Calculated properties

compound & space group & method & result \\
\hline
NiPdNbTe3 & P21/m & r2SCAN+rVV10 & calculated VBM–CBM gap 0.00 eV \\
AgTa2S4 & P3m1 & r2SCAN+rVV10 & reflectance at 450 nm 36 %; reflectance at 550 nm 28 %; reflectance at 633 nm 26 %; reflectance at 650 nm 27 % \\
K2 Se6 Sn1 U2 & C2/m & HSE06 hybrid DFT & calculated minimum direct energy gap 1.84 eV \\
Au1 Pt1 Sc2 & Amm2 & r2SCAN meta-GGA & abs. cross section per particle volume (small sphere in water, 400–700 nm) 21 μm²/μm³; abs. cross section per particle volume (small sphere in water, 700–1350 nm) 6.5 μm²/μm³ \\
Co1 Ir1 Ru1 Ta1 & Pmmm & r2SCAN meta-GGA & average Bader volume per Ta atom 11.9 Å³; average Bader volume per Co atom 11.1 Å³; average Bader volume per Ru atom 15.1 Å³; average Bader volume per Ir atom 17.7 Å³ \\
Br8 Cs4 K1 Tl3 & R$\bar{3}$m & r2SCAN+rVV10 & occupation n_6p per Tl atom 0.8; occupation n_4p per Br atom 5.6; occupied Br 4p band center relative to the valence band maximum -1.21 eV \\
SrNiCuSi & P-6m2 & r2SCAN meta-GGA & bare intraband plasma frequency ħω_p 5.04 eV; minimum Drude plasma frequency over polarization directions 1.65 eV; ħω of the lowest plasmon 12.29 eV; plasmonic figure of merit −ε′/ε″ at 633 nm 0.43; solar absorptivity of the opaque material 41 %; daylight transmittance of a 10 nm film 46 % \\
Ca2 In1 Ni4 Si3 & P$\bar{4}$m2 & r2SCAN meta-GGA & reflectance at 450 nm 48 %; reflectance at 550 nm 54 %; reflectance at 633 nm 57 %; reflectance at 650 nm 59 % \\
Pt3 Sr3 Zn8 & Immm & r2SCAN meta-GGA & average QTAIM charge of Sr 1.39 e; average QTAIM charge of Pt -1.21 e; average QTAIM charge of Zn -0.07 e \\
C$_{22}$H$_{32}$N$_{4}$O$_{4}$ & P$\bar{1}$ & r2SCAN+rVV10 & energy separation between the two highest valence bands 0.06 eV \\
Cu2 Ge1 Mn1 S2 Te2 & C2 & r2SCAN meta-GGA & shear modulus 25.1 GPa; Young's modulus 66.4 GPa; Poisson ratio 0.32; theoretical density 5.16 g/cc; inverse volume compressibility 62.4 GPa; Ranganathan–Ostoja-Starzewski anisotropy index 0.83 \\
V2As & Cmce & r2SCAN meta-GGA & occupation n_3d per V atom 4.0; occupied V 3d band centre relative to E$_{F}$ -1.98 eV; occupation n_4s per As atom 1.6; occupied As 4s band centre relative to E$_{F}$ -12.41 eV; occupation n_4p per As atom 3.9; occupied As 4p band centre relative to E$_{F}$ -4.60 eV \\
Ca1 Mg4 Zn1 & Pmma & r2SCAN meta-GGA & second-order elastic constant C$_{11}$ 48.7 GPa; second-order elastic constant C$_{12}$ 37.3 GPa; second-order elastic constant C$_{13}$ 21.7 GPa; second-order elastic constant C$_{22}$ 47.0 GPa; second-order elastic constant C$_{23}$ 28.6 GPa; second-order elastic constant C$_{33}$ 64.9 GPa \\
Ba1 Pd1 Zn1 & P$\bar{6}$m2 & r2SCAN meta-GGA & hyperbolic bandwidth 0.04 eV; avg. Im ε$_{inter}$ for λ from 800 to 2500 nm 25 \\
Cr2 Rh9 W1 & R3m & r2SCAN meta-GGA & cell volume per atom 13.8 A^3/atom \\
Al5 Po3 Sb3 & Pmm2 & r2SCAN shifted to the HSE06 gap+SOC & zero-frequency electronic refractive index 3.24; high-frequency dielectric constant 10.5; optical constant n at 589 nm 3.86; static electronic birefringence 0.011; birefringence at a wavelength of 589 nm 0.422; energy at which direct absorption first reaches 1 per micrometre 0.93 eV \\